Compound	Space group	Functional	Remark	Alloy formation enthalpy from the P21 parent compounds AsOF and SbOF [meV/atom]
triclinic Sb<sub>3</sub>AsO<sub>4</sub>F<sub>4</sub>	P1, no. 1	rev-vdW-DF2	doubtful: it includes the strain energy of another functional's geometry	6.344